First-principles data

InAlPAs (Pmm2), -1.5% uniaxial strain along [001]; DFT (r2SCAN); volume: 24.1 Å³/atom
ZrAu intermetallic (P4/mmm, #123); N12; volume: 19.2 Å³/atom
Ca2Pd4SiGeBi2 (Amm2, #38); BEEF-vdW; volume: 22.6 Å³/atom
Ta2TiCo9 (P-3m1), +3% biaxial strain in the (0001) plane; PET-MAD-S 1.6 (machine-learned potential); volume: 12.0 Å³/atom
K2NaSc3Se6 (potassium sodium scandium selenide) (Cm, #8); DFT-LDA; volume: 23.8 Å³/atom
HfTaCd (P4/nmm); HSE12; volume: 20.6 Å³/atom
Cd3MgS2Se2 (R3m, #160); PET-OMat-S (machine-learned potential); volume: 27.2 Å³/atom
Ca3Y intermetallic (Pm-3m, #221); SCAN; volume: 39.9 Å³/atom